Within HISS, a (101) slab of tetragonal Ga2 Mo1 Nb2 (P4/mbm) (10.9 Å film) is found to have a calculated band gap Eg of 0.00 eV. monoclinic Ag2 Au6 In1 (C2/m) was studied in PET-OMAD-S (machine-learned potential), where its VRH shear modulus G equals 25.12 GPa, its polycrystalline Young's modulus (Hill) equals 71.02 GPa, its VRH Poisson's ratio equals 0.413, its vL (polycrystal) equals 3.245 km s⁻¹, its S-wave velocity of the polycrystalline material equals 1.246 km s⁻¹ and its θD from elastic constants equals 162.8 K. Within PBEsol+DMFT, the Ti_Fe defect in L12 Ni3Fe (Pm-3m) (25% Ti) is found to have a maximum long-time d-shell magnetic moment in the paramagnetic phase of 2.546 μB and a largest instantaneous d-shell magnetic moment of 2.755 μB. Within HSE, LaFeSn3 (I4mm) (remark: doubtful: it includes the strain energy of another functional's geometry) is found to have a ΔEf of -0.11 eV per atom. Within r²SCAN, the Ag_In defect in hexagonal In2 Rh3 Y3 (P63/mcm) (1 in 8) is found to have a DOS near EF (about ±0.4 eV) of 0.612 states/eV per atom. Within r2SCAN+SOC, the C_N defect (site 4 of 4) in hexagonal N7 Ta3 W4 (P-6m2) (4.76% C) is found to have a DOS near EF (about ±0.4 eV) of 0.381 states/eV per atom. The Ta_Zr defect in tetragonal Cu1 Ni1 Zr4 (I422) (1 in 16) was studied in SevenNet-0 (machine-learned potential), where its ΔE_sub equals 0.29 eV. Within HSE, trigonal Br6 Cr1 Mg1 Rb1 (P312) is found to have an atomic volume of 34.1 A^3/atom. Within r²SCAN, the O_N defect in orthorhombic Al1 N2 Zr4 (Cmcm) (1 in 8) is found to have a unit cell dimension a of 3.380 Å, a unit-cell parameter b of 11.25 Å, a lattice parameter c of 11.65 Å, a ⟨d⟩ from the doped site to its 6 NNs of 2.338 Å and a ΔV/V (per-atom volumes) of -0.086 %. Within mBEEF, tetragonal Co2 Mg1 Nb1 (P4/mmm) is found to have a DOS near EF (about ±0.2 eV) of 0.552 states/eV per atom, a ⟨vF⟩ of 3.712 10⁵ m/s, a degree of spin polarisation around EF of 17.36 % and a largest atomic spin magnetic moment of 1.105 μB. Within HSE03, a (010) slab of monoclinic Sc2 Se3 (P21/m) (3.8 Å film) is found to have an EA of 3.97 eV. orthorhombic Co1 Si1 Zr1 (Pnma) was studied in r²SCAN, where its atomic volume equals 14.6 A^3/atom.